Calculated properties

| Compound | Symmetry | System | Method | Ordering energy by a learned potential's cluster expansion [meV per atom] |
|---|---|---|---|---|
| Sn₄Sb₃ | #166 | pair: Sb Sn | PET-MAD, in a cluster expansion on structures that the potential relaxed and DFT didn't | 59 |
| TiNb₂Au₂ | #107 | pair: Nb Ti | PET-MAD, in a cluster expansion on structures that the potential relaxed and DFT didn't | 29 |